orthorhombic Co$_{2}$MoScSiAs [Pmn2$_{1}$] by r2SCAN+rVV10 (remark: the magnetic order is undecided) -> magnetic moment 0.00 μ_B/atom
cubic Rh$_{4}$Sc$_{3}$MgTe$_{4}$ [P$\bar{4}$3m] by r2SCAN+rVV10 -> magnetic moment 0.00 μ_B/atom
trigonal ordered Hf$_{0.5}$Ti$_{0.5}$WC$_{2}$ [P$\bar{3}$m1] by r²SCAN -> magnetic moment 0.00 μ_B/atom
BaAl2Se4 [I-4] by r2SCAN+rVV10 -> magnetic moment 0.00 μ_B/atom
CdP2 [Pna21] by r2SCAN+rVV10 -> magnetic moment 0.00 μ_B/atom
cubic CrTl$_{2}$NaF$_{6}$ [Fm$\bar{3}$m] by r2SCAN+U (remark: the magnetic order is undecided) -> magnetic moment 0.30 μ_B/atom
monoclinic Pt$_{3}$BaP$_{2}$ [C2/m] by r²SCAN -> magnetic moment 0.00 μ_B/atom
RaSmCdPSe2 [Cmcm] by r2SCAN+rVV10 (remark: 4f moments left out) -> magnetic moment 0.00 μ_B/atom
triclinic W$_{2}$ZnSrNa$_{8}$N$_{8}$ [P1] by HSE -> magnetic moment 0.00 μ_B/atom
tetragonal Al$_{5}$Ga$_{4}$In$_{3}$As$_{12}$ [I$\bar{4}$] by r²SCAN -> magnetic moment 0.00 μ_B/atom
orthorhombic CdLi$_{2}$GeSe$_{4}$ [Pmn2$_{1}$] by r2SCAN+rVV10 -> magnetic moment 0.00 μ_B/atom
beta-As$_{2}$Te$_{3}$ [R$\bar{3}$m] by rev-vdW-DF2 -> magnetic moment 0.00 μ_B/atom